Task: estimate the MACE-MPA-0 (machine-learned potential) result for ordered Mg₀.₂Hg₀.₈S₀.₂Te₀.₈ in I4̄m2 ((001)-plane biaxial strain: -1.5%).
Answer: elastic strain energy 1.998 meV/atom and average in-plane stress (σxx + σyy)/2 (tensile > 0) -0.625 GPa